Computed values

Crystal, Case, Functional, Remark, Result
"SiO2(101) (α-cristobalite, 4.9 single silanols/nm²)", "band of the symmetric C-H stretch of CH2 bonded to two C (one mode per cell) at the reacting site after the step O-H* + Si(nPr)(OMe)3 → O-Si(nPr)(OMe)2* + MeOH, 1.6 nm² cell", rev-vdW-DF2, such values missed their lab check in r2SCAN+rVV10; the product may have lower forms, ω_harm 2936 cm^-1
"H-saturated Si(100)-2×1 (two H per dimer, one on each Si)", "band of the rock of CH2 bonded to C and N (mixed with the rock of CH3 bonded to C; 3 modes per cell) at the reacting site after the step Si-H* + Hf(NEtMe)4 → Si-Hf(NEtMe)3* + HNEtMe, 1.2 nm² cell", PBEsol, the product may have lower forms, intensity-weighted mean harmonic frequency 760 cm^-1
beta-trisilicon tetranitride, "C-for-Si substitution, charge 0, Cs symmetry, local vibrational mode: the highest of 3, in a phonon gap", HSE06 at r²SCAN's lattice, "its lab check passed, but had no case like this", harmonic vibrational wavenumber 828 cm^-1